DFT results

rhombohedral SnGaCu in R-3m, rhombohedral by hybrid DFT (HSE06) => density of electronic states g(E) within roughly 0.2 eV on either side of the Fermi level 0.316 states/eV per atom
perovskite SrIrO3 in Pnma by DFT (r2SCAN) => mean atomic volume 12 Å³ per atom
Sc3PdO in Cmcm, neutral Sc vacancy (15-fold site), 30-atom cell by DFT (r2SCAN) => maximum displacement of a host atom from its unrelaxed position 0.215 Å
LuHOSe in P21/m by MACE-MPA-0+D3(BJ) (machine-learned potential) => lowest q = 0 optical phonon frequency ν_opt (minus sign if imaginary) 65.52 cm^-1